Compound; Case; Functional; Remark; eQV_zz/h for ⁶¹Ni [MHz]; Quadrupolar asymmetry parameter ηQ
rutile (TiO2); nickel atom occupying a titanium lattice site (Ni_Ti), charge -2, spin 1, about D2h symmetry, nucleus: Ni with 6 O at 2.04 to 2.05 Å, part of the defect and with the most spin; HSE06; not checked against measurements; 5.18; 0.53